formula  case  method  remark  result
amorphous Ga-Zn oxide (Ga:Zn = 1:2)  O atom (bonded to 1 Ga and 2 Zn; 3.38 Å from the defect) at an O vacancy (charge 0; the missing O was bonded to 1 Ga and 3 Zn; nearest metals Zn at 1.4 Å, Ga at 1.7 Å, Zn at 1.9 Å, Zn at 2.4 Å and Zn at 3.4 Å)  HSE06 on r²SCAN geometries  such values missed their lab check; a learned potential made the glass  ¹⁷O C_Q 4.97 MHz
HCOOH* → COOH* + H* on Ir(111) precovered with 3.9 CO/nm²  supercell area of 1.03 nm²  harmonic transition-state theory on RPBE//rev-vdW-DF2  -  lg(k_rev/s⁻¹) at 300 °C, site-normalised, unit coverages 2.6